First-principles data

## tetragonal ScIrAl$_{5}$ (P4/mmm, #123)
r²SCAN results
ε″ (interband, 0.5 eV): 30
ε″ (interband, 0.75 eV): 25
ε″ (interband, 1 eV): 19
ε″ (interband, 1.25 eV): 22
ε″ (interband, 1.5 eV): 25
ε″ (interband, 2 eV): 20

## monoclinic La$_{4}$BiPTe$_{2}$ (P2/m, #10)
r²SCAN+rVV10 results
ε″ (interband, 3 eV): 8.3
ε″ (interband, 5 eV): 8.7

## tetragonal Ni$_{9}$AlSb$_{2}$ (P4/mmm, #123)
r²SCAN results
ε″ (interband, 0.5 eV): 31
ε″ (interband, 0.75 eV): 56
ε″ (interband, 1 eV): 62
ε″ (interband, 1.25 eV): 54
ε″ (interband, 1.5 eV): 46
ε″ (interband, 2 eV): 22

## cubic ZrFe$_{4}$Rh (F-43m, #216)
r²SCAN results
ε″ (interband, 0.5 eV): 46
ε″ (interband, 0.75 eV): 42
ε″ (interband, 1 eV): 66
ε″ (interband, 1.25 eV): 43
ε″ (interband, 1.5 eV): 41
ε″ (interband, 2 eV): 28

## orthorhombic SrYRh$_{2}$In$_{4}$ (Amm2, #38)
r²SCAN results
ε″ (interband, 0.5 eV): 48
ε″ (interband, 0.75 eV): 36
ε″ (interband, 1 eV): 28
ε″ (interband, 1.25 eV): 25
ε″ (interband, 1.5 eV): 17
ε″ (interband, 2 eV): 14

## tetragonal Mo5Si3 (I4/mcm)
r²SCAN results
ε″ (interband, 3 eV): 21
ε″ (interband, 5 eV): 12

## hexagonal Rh$_{2}$SnBi (P-6m2, #187)
r²SCAN results
ε″ (interband, 3 eV): 9.9
ε″ (interband, 5 eV): 9.4

## hexagonal RuSn$_{6}$Bi$_{2}$ (P-62m, #189)
r²SCAN+rVV10 results
ε″ (interband, 0.5 eV): 94
ε″ (interband, 0.75 eV): 64
ε″ (interband, 1 eV): 69
ε″ (interband, 1.25 eV): 57
ε″ (interband, 1.5 eV): 43
ε″ (interband, 2 eV): 31

## monoclinic Ba$_{3}$Au$_{4}$Si$_{4}$ (C2/m, #12)
r²SCAN results
ε″ (interband, 3 eV): 8.1
ε″ (interband, 5 eV): 7.0

## hexagonal ScCuIn (P-6m2, #187)
r²SCAN results
ε″ (interband, 3 eV): 8.9
ε″ (interband, 5 eV): 11

## CoNi2Cu (P4/mmm)
r²SCAN results
ε″ (interband, 0.5 eV): 52
ε″ (interband, 0.75 eV): 47
ε″ (interband, 1 eV): 45
ε″ (interband, 1.25 eV): 38
ε″ (interband, 1.5 eV): 28
ε″ (interband, 2 eV): 18

## rhombohedral AgSn$_{4}$Se$_{8}$ (R-3m, #166)
r²SCAN+rVV10 results
ε″ (interband, 0.5 eV): 1.5
ε″ (interband, 0.75 eV): 8.2
ε″ (interband, 1 eV): 1.5
ε″ (interband, 1.25 eV): 1.9
ε″ (interband, 1.5 eV): 2.1
ε″ (interband, 2 eV): 4.0

## tetragonal La$_{2}$CuZn$_{4}$Al$_{3}$ (P-4m2, #115)
r²SCAN results
ε″ (interband, 3 eV): 13
ε″ (interband, 5 eV): 8.8

## orthorhombic Mg$_{5}$IrAu$_{2}$ (Pbam, #55)
r²SCAN results
ε″ (interband, 3 eV): 9.6
ε″ (interband, 5 eV): 3.5

## Ni2In-type MnNiGe
r²SCAN results
ε″ (interband, 0.5 eV): 33
ε″ (interband, 0.75 eV): 33
ε″ (interband, 1 eV): 30
ε″ (interband, 1.25 eV): 23
ε″ (interband, 1.5 eV): 22
ε″ (interband, 2 eV): 26

## tetragonal YSn$_{3}$ (I4/mmm, #139)
r²SCAN results
ε″ (interband, 3 eV): 12
ε″ (interband, 5 eV): 5.0

## hexagonal Zr$_{6}$RuSi$_{2}$ (P-62m, #189)
r²SCAN results
ε″ (interband, 0.5 eV): 93
ε″ (interband, 0.75 eV): 60
ε″ (interband, 1 eV): 41
ε″ (interband, 1.25 eV): 29
ε″ (interband, 1.5 eV): 26
ε″ (interband, 2 eV): 18

## Hf2Mn3Al (P63/mmc)
r²SCAN results
ε″ (interband, 3 eV): 14
ε″ (interband, 5 eV): 7.8

## Sc7Zr2 (P-31m)
r²SCAN results
ε″ (interband, 3 eV): 10
ε″ (interband, 5 eV): 4.0

## SrYMg2Au4 (R-3m)
r²SCAN results
ε″ (interband, 3 eV): 5.9
ε″ (interband, 5 eV): 4.6

## tetragonal Ba$_{2}$In$_{4}$GaAl$_{3}$ (P-4m2, #115)
r²SCAN results
ε″ (interband, 3 eV): 16
ε″ (interband, 5 eV): 4.2

## cubic Sc$_{6}$Mg$_{2}$CO (Fm-3m, #225)
r²SCAN results
ε″ (interband, 3 eV): 15
ε″ (interband, 5 eV): 3.9

## orthorhombic CaZn$_{5}$Al$_{2}$ (Immm, #71)
r²SCAN results
ε″ (interband, 3 eV): 18
ε″ (interband, 5 eV): 4.1

## orthorhombic La$_{3}$Ag$_{9}$Ga$_{2}$ (Immm, #71)
r²SCAN results
ε″ (interband, 0.5 eV): 87
ε″ (interband, 0.75 eV): 66
ε″ (interband, 1 eV): 49
ε″ (interband, 1.25 eV): 33
ε″ (interband, 1.5 eV): 24
ε″ (interband, 2 eV): 15